Calculated properties

O vacancy near the interface of monoclinic HfO<sub>2</sub>(001) on amorphous SiO<sub>2</sub>, 0.2 Å into the monoclinic HfO2 from interface 1, at a site bonded to 2 Hf + 1 Si | DFT (r2SCAN) (remark: one site in one model; one charge is only metastable; the defect moves or rebonds away from this site; the same calculation in HSE06 missed its lab check) | E(+2/+1) − E<sub>v</sub>, m-HfO<sub>2</sub>: 4.80 eV